With DFT-r2SCAN, we obtain for YMg2Rh5Bi2 [R-3m] a mean atomic volume of 17.6 Å³/atom.

Calculations on VTlCl3 [P63/mmc] with DFT-r2SCAN yield a computed E_g^dir of 2.16 eV.

With r²SCAN+U, we obtain for V8SrO20 [P2] an E_f of -2.44 eV per atom.

Calculations on Hg2AgAsS4 [Cm] with r²SCAN+rVV10 yield a mean atomic volume of 23.4 Å³/atom.

With DFT-HSE06, we obtain for Nb2Mg4O9 [P-3c1] a computed band-gap energy of 5.38 eV.

With DFT-r2SCAN, we obtain for Ba7In2Se6F8 [C2/m] a density of 5.41 g/cm3, a decomposition energy (negative if stable) of -1 meV per atom and a cohesive energy E_c of 4.78 eV per atom.

With DFT-r2SCAN, we obtain for Ir6ScLuB4 [P6/mmm] a Young's modulus (Y) of 351 GPa.

With DFT-r2SCAN, we obtain for delta′-dititanium nitride a density of 4.83 g/cm3, a decomposition energy (negative if stable) of 16 meV per atom, a cohesive energy E_c of 6.16 eV per atom and a total density of states (TDOS) at E_F of 0.41 per eV per atom. Experiment gives Ti2N (P42/mnm) a density of 4.91 g/cm³ (X-ray density).

Calculations on β-sodium manganese dioxide with DFT-PBE yield an E_f of -1.72 eV per atom.

Calculations on sodium tetrafluoroaurate (NaAuF4) [I4/mcm] with r²SCAN+rVV10 yield a modulus of rigidity (G) of 23 GPa and a Young's modulus (Y) of 58 GPa.

With r²SCAN+rVV10, we obtain for Cu3TeS3I [R3m] a modulus of rigidity (G) of 12 GPa and a Young's modulus (Y) of 33 GPa.

With DFT-r2SCAN, we obtain for ReF4 [Cmce] a computed E_g^dir of 1.69 eV.

Calculations on antiperovskite PdCo3N with DFT-PBE yield a mean atomic volume of 11.0 Å³/atom.

Calculations on V2PO4F [I41/amd] with DFT-r2SCAN yield an E_f of -2.55 eV per atom.

With DFT-HSE06, we obtain for LuHfNS2 [P21/c] a computed band-gap energy of 2.87 eV.

Calculations on Lu2LiRbO4 [P-6m2] with r²SCANh yield a mean atomic volume of 15.2 Å³/atom.

Calculations on Rh3CeB2 [P6/mmm] with DFT-r2SCAN yield a modulus of rigidity (G) of 106 GPa and a Young's modulus (Y) of 275 GPa.

Calculations on Ag3NaKF5 [I4mm] with r²SCAN+U yield an E_f of -1.84 eV per atom.

With DFT-r2SCAN, we obtain for MnVO7As [P1] a largest atomic magnetic moment of 2.42 μ_B, a magnetization of 0.00 T and a min(E_non-FM) − E_FM of -7 meV per magnetic atom.

With r²SCAN+rVV10, we obtain for BiTl3Te3 [R3c] a decomposition energy (negative if stable) of 21 meV per atom.

With r²SCAN+rVV10, we obtain for BiBaK [P-62m] a density of 5.08 g/cm3, a decomposition energy (negative if stable) of 59 meV per atom and a cohesive energy E_c of 2.78 eV per atom.

With r²SCAN+rVV10, we obtain for wurtzite CdSe [P63mc] a computed E_g^dir of 1.09 eV. Measurements on it find a band gap of 1.74 eV (hexagonal).

Calculations on LiBF4 [Cmcm] with DFT-r2SCAN yield an ε_∞ (r2SCAN) of 1.84.

Calculations on Al3Re6As [P4/nmm] with DFT-r2SCAN yield an E_f of -0.21 eV per atom.